Computed values

I5InRb4 (space group I4, tetragonal)
functional: r²SCAN+rVV10
average QTAIM atomic volume of Rb: 30.5 Å³
average QTAIM atomic volume of In: 35.5 Å³
average QTAIM atomic volume of I: 61.5 Å³

La3NbO4S3 (space group Pna21, orthorhombic)
functional: r2SCAN meta-GGA
average QTAIM atomic volume of La: 18.9 Å³
average QTAIM atomic volume of Nb: 10.6 Å³
average QTAIM atomic volume of O: 13.4 Å³
average QTAIM atomic volume of S: 26.4 Å³

Cd2H2O6Se (space group C2/c, monoclinic)
functional: r2SCAN meta-GGA
average QTAIM atomic volume of Cd: 15.4 Å³
average QTAIM atomic volume of H: 2.2 Å³
average QTAIM atomic volume of Se: 8.3 Å³
average QTAIM atomic volume of O: 15.6 Å³

Pd5Zn2P (space group Pbam)
functional: r2SCAN meta-GGA
average QTAIM atomic volume of Pd: 15.8 Å³
average QTAIM atomic volume of Zn: 11.1 Å³
average QTAIM atomic volume of P: 12.9 Å³

Ba3In3Mg (space group C2/m, monoclinic)
functional: r2SCAN meta-GGA
average QTAIM atomic volume of Ba: 34.2 Å³
average QTAIM atomic volume of Mg: 14.5 Å³
average QTAIM atomic volume of In: 49.9 Å³

VCr2 (space group I4/mmm)
functional: r2SCAN meta-GGA
average QTAIM atomic volume of V: 11.6 Å³
average QTAIM atomic volume of Cr: 13.3 Å³

Mg3Au4Sn (space group Im-3m)
functional: r2SCAN meta-GGA
average QTAIM atomic volume of Mg: 5.9 Å³
average QTAIM atomic volume of Au: 27.9 Å³
average QTAIM atomic volume of Sn: 18.2 Å³

Sc4Sb2AsS (space group P2/m)
functional: r2SCAN meta-GGA
average QTAIM atomic volume of Sc: 11.6 Å³
average QTAIM atomic volume of Sb: 36.0 Å³
average QTAIM atomic volume of As: 31.1 Å³
average QTAIM atomic volume of S: 27.7 Å³

FHfN (space group P21/c, monoclinic)
functional: r2SCAN meta-GGA
average QTAIM atomic volume of Hf: 10.6 Å³
average QTAIM atomic volume of N: 13.5 Å³
average QTAIM atomic volume of F: 13.1 Å³

Ca2Ga3Pt (space group P63/mmc, hexagonal)
functional: r2SCAN meta-GGA
average QTAIM atomic volume of Ca: 13.7 Å³
average QTAIM atomic volume of Pt: 27.0 Å³
average QTAIM atomic volume of Ga: 20.2 Å³

Cl7Cs3Ni (space group P4/mbm, tetragonal)
functional: r²SCAN+U+rVV10
average QTAIM atomic volume of Cs: 36.9 Å³
average QTAIM atomic volume of Ni: 8.3 Å³
average QTAIM atomic volume of Cl: 30.0 Å³

F4KTl (space group P31, trigonal)
functional: r2SCAN meta-GGA
average QTAIM atomic volume of K: 19.1 Å³
average QTAIM atomic volume of Tl: 14.6 Å³
average QTAIM atomic volume of F: 15.3 Å³